We ran r²SCAN on the (001) facet of LaZr$_{8}$ (I4/mmm) (6.8 Å slab) and found that its surface energy per unit area is 1.4 J/m2. When the (110) facet of Mg$_{3}$Gd$_{2}$Ni$_{2}$ (Cmmm) (11.4 Å slab) is calculated with PBEsol, the surface energy per unit area is 1.1 J/m2. When the (001) facet of PbO$_{2}$ (Pnnm) (8.5 Å slab) is calculated with SCAN+rVV10 (remark: doubtful: it includes the strain energy of another functional's geometry), the surface energy per unit area is 1.5 J/m2. We ran SevenNet-0 (machine-learned potential) on the (100) surface of CrCoPt2 (I4/mmm) (3.7 Å film) (remark: not the ground state) and found that its surface energy per unit area is 1.9 J/m2. When the (110) facet of Al (I4/mmm) (10.0 Å slab) is calculated with r²SCAN (remark: doubtful: it includes the strain energy of another functional's geometry), the surface energy per unit area is 1.1 J/m2. Experimentally, Al (Fm-3m) has a mean surface energy of 1.08 J/m² (polycrystal). When the (100) surface of CaAuAl (P4/nmm) (15.0 Å film) is calculated with PET-OMAD-S (machine-learned potential), the surface energy per unit area is 0.9 J/m2. We ran HISS on the (110) facet of Rh$_{4}$Al (I4/m) (16.9 Å slab) (remark: doubtful: it includes the strain energy of another functional's geometry) and found that its surface energy per unit area is 2.5 J/m2. When the (010) surface of Ca3Al2Si2 (Immm) (11.1 Å film) is calculated with r²SCAN, the surface energy per unit area is 1.0 J/m2. We ran HISS+SOC on the (100) facet of NaAlI$_{4}$ (I-4) (10.7 Å slab) (remark: doubtful: it includes the strain energy of another functional's geometry) and found that its surface energy per unit area is 0.0 J/m2. When the (100) facet of Rb$_{2}$TiCl$_{4}$Br$_{2}$ (I4/mmm) (10.7 Å slab) is calculated with PBEsol, the surface energy per unit area is 0.1 J/m2. We ran PET-MAD-S 1.6 (machine-learned potential) on the (101) facet of AcZnAsO (P4/nmm) (7.6 Å slab) and found that its surface energy per unit area is 0.8 J/m2. We ran HISS+SOC on the (100) surface of AuTlS2 (P4/mbm) (7.4 Å film) (remark: doubtful: it includes the strain energy of another functional's geometry) and found that its surface energy per unit area is 0.1 J/m2. We ran HSE12s on the (001) facet of Fe$_{5}$Co$_{6}$Si (Immm) (5.9 Å slab) (remark: doubtful: it includes the strain energy of another functional's geometry) and found that its surface energy per unit area is 2.7 J/m2. When the (001) facet of RuAl$_{2}$ (Fddd) (11.0 Å slab) is calculated with optB86b-vdW (remark: doubtful: it includes the strain energy of another functional's geometry), the surface energy per unit area is 2.2 J/m2. We ran BEEF-vdW on the (010) facet of TiPtSi$_{2}$ (Pmn2$_{1}$) (16.7 Å slab) (remark: doubtful: it includes the strain energy of another functional's geometry) and found that its surface energy per unit area is 1.6 J/m2. When the (110) facet of BaRu$_{2}$O$_{8}$ (C2/m) (9.4 Å slab) is calculated with r²SCAN, the surface energy per unit area is 0.1 J/m2. When the (010) facet of TaCo (Cmcm) (8.3 Å slab) is calculated with SOGGA (remark: doubtful: it includes the strain energy of another functional's geometry), the surface energy per unit area is 3.2 J/m2. When the (010) facet of Ga$_{2}$PAs (P2$_{1}$/m) (9.8 Å slab) is calculated with MS-B86bl (remark: doubtful: it includes the strain energy of another functional's geometry), the surface energy per unit area is 0.7 J/m2. When the (001) surface of Tl2HgGeTe4 (I-42m) (10.5 Å film) is calculated with HISS+SOC (remark: doubtful: it includes the strain energy of another functional's geometry), the surface energy per unit area is 0.5 J/m2. We ran MACE-MPA-0 (machine-learned potential) on the (100) facet of Rh2O3(II)-type Fe$_{2}$O$_{3}$ (13.8 Å slab) and found that its surface energy per unit area is 0.8 J/m2. Measurements on Fe2O3 (R-3c) find a mean surface energy of 1.357 J/m². We ran PBEsol on the (110) facet of Ti$_{2}$W (I4/mmm) (6.8 Å slab) and found that its surface energy per unit area is 2.3 J/m2. When the (100) facet of BaNiAuP (P4/nmm) (3.9 Å slab) is calculated with HSE06 (remark: doubtful: it includes the strain energy of another functional's geometry), the surface energy per unit area is 0.7 J/m2. When the (100) surface of GaAl4PAs4 (Imm2) (6.0 Å film) is calculated with PBEsol, the surface energy per unit area is 0.9 J/m2. We ran r²SCAN+SOC on the (10-10) facet of Ti$_{3}$Nb$_{3}$Ge$_{2}$Si (P-62m) (17.7 Å slab) and found that its surface energy per unit area is 2.3 J/m2. When the (100) facet of Hf$_{2}$BN (Cmcm) (8.3 Å slab) is calculated with HSE06 (remark: doubtful: it includes the strain energy of another functional's geometry), the surface energy per unit area is 2.9 J/m2. We ran r²SCAN on the (100) facet of MgAg$_{2}$TiS$_{4}$ (I-4) (5.6 Å slab) and found that its surface energy per unit area is 0.4 J/m2. We ran PET-OMAD-S (machine-learned potential) on the (11-20) facet of ScHf$_{2}$Zr$_{4}$ (R-3m) (6.4 Å slab) and found that its surface energy per unit area is 1.7 J/m2. We ran PET-OMAD-S (machine-learned potential) on the (10-10) facet of RuAl$_{6}$Si$_{2}$ (P-62m) (11.7 Å slab) and found that its surface energy per unit area is 1.0 J/m2. We ran HSE06 on the (001) facet of LuInO$_{3}$ (Pnma) (10.8 Å slab) and found that its surface energy per unit area is 1.4 J/m2. We ran HSE06 on the (10-10) surface of Mg3La3Pt2Pd (P-62m) (19.8 Å film) (remark: doubtful: it includes the strain energy of another functional's geometry) and found that its surface energy per unit area is 1.0 J/m2. When the (010) facet of In$_{3}$Ga$_{2}$P$_{2}$As$_{3}$ (Cm) (8.2 Å slab) is calculated with r²SCAN, the surface energy per unit area is 0.6 J/m2. We ran PBEsol on the (110) facet of Hf$_{5}$Rh$_{4}$Cu (P4/mmm) (9.2 Å slab) and found that its surface energy per unit area is 1.8 J/m2.